Li3AsSe4 (P-43m); PBEsol (remark: without LO-TO splitting); highest optical phonon frequency at Γ: 372 cm⁻¹
CrTa4VB6 (P2/m); optB86b-vdW (remark: doubtful: it includes the strain energy of another functional's geometry); enthalpy of formation: -0.50 eV atom⁻¹
Pt3AuSb8 (R-3); PET-MAD-S 1.6 (machine-learned potential) (remark: without LO-TO splitting); highest optical phonon frequency at Γ: 188 cm⁻¹
ZrNi2Si5 (I4/mmm); r2SCAN; ρ: 5.295 g cm⁻³; mean distance to the closest neighbouring atom: 2.395 angstrom; lattice parameter a: 3.670 angstrom; c-axis length: 16.25 angstrom; Si-site bond distance averaged over the first neighbor shell: 2.773 angstrom
CdMgSe2 (P3m1); SevenNet-0 (machine-learned potential); V/N: 28.5 Å^3/atom
Ba2MgF6 (I4/mmm); PBEsol; V/N: 14.5 Å^3/atom
Rh2O3(II)-type In2O3; optB88-vdW; calculated energy gap: 0.97 eV; vs measured: In2O3 (Ia-3): band gap = 2.62 eV (single crystal, indirect forbidden, optical absorption)
Cu4Al (P213), ε_biax = +2% in the (001) plane; PBEsol (remark: doubtful); DOS within ~0.4 eV of EF: 0.296 states/eV per atom; E_strained − E_unstrained: 4.563 meV per atom
Sb2O3 (P63mc), at 8 GPa; r2SCAN; direction-averaged hole mass mh (harmonic mean): 0.876 mₑ
Lu6PdIn2 (P-62m); PET-OMat-S (machine-learned potential); GH: 24.94 GPa; Young's modulus E in the Hill approximation: 65.09 GPa; stiffness matrix element C11: 89.28 GPa; stiffness matrix element C12: 46.22 GPa; stiffness matrix element C13: 40.31 GPa; stiffness matrix element C33: 72.25 GPa
tetragonal zircon BiVO4 (I41/amd), -0.8% biaxial strain in the (100) plane; r2SCAN (remark: doubtful); average electron effective mass: 1.33 mₑ
TaMoSi2C4 (P3m1), at 4 GPa; r2SCAN; calculated energy gap: 0.00 eV
V6O (P-31m); TM; V/N: 12.4 Å^3/atom
CaTa2O6 (C2/m); r2SCAN (remark: doubtful); direction-averaged hole mass mh (harmonic mean): 1.424 mₑ
V4MoIr5 (P4/mmm); PBEsol; enthalpy of formation: -0.47 eV atom⁻¹
Zr4HfCrN6 (C2/m); r2SCAN; total magnetic moment per atom: 0.14 μB per atom
PbFI, freestanding sheet, +2% in-plane uniaxial strain perpendicular to the shortest lattice vector; PBEsol; EA: 4.31 eV
Zr3IrCoNiAl3 (P-6); SevenNet-0 (machine-learned potential); V/N: 16.6 Å^3/atom
gamma-MnO2 (C2/m); PBEsol+DMFT (remark: not the ground state); long-time d-shell moment in the paramagnet (maximum over sites): 2.913 Bohr magnetons; largest equal-time local magnetic moment of any d shell: 3.119 Bohr magnetons
LuBiAl2O6 (P4/mmm); r2SCAN; V/N: 10.2 Å^3/atom
FePt2Cd (P4/mmm); PET-OMat-S (machine-learned potential); V/N: 15.8 Å^3/atom
Ti4Ag3AuHg8 (I4/mmm); r2SCAN; calculated energy gap: 0.00 eV
Be2CdHgSe4 (I-42m); PBEsol; V/N: 22.2 Å^3/atom
W2Sn3Se10 (C2/m); TM; DOS within ~0.4 eV of EF: 0.448 states/eV per atom